Simulation summary

Calculations on a surface Al atom (bonded to 4 O, and to N of the adsorbate; 1.7 Å below the adsorbate-free surface's top heavy atom) beside intact adsorbed SiMe3(NMe2) on amorphous Al2O3 with 7.2 OH per nm² (coverage 0.90 per nm²) with r²SCAN+rVV10 (remark: one small patch, and a learned potential made the glass; the surface is metastable, as it has a lower form) yield a length of the shortest aluminum–oxygen bond of 1.83 angstrom, a longest Al–O bond length of 1.98 angstrom and a d(Al–N_ads) of 2.12 angstrom.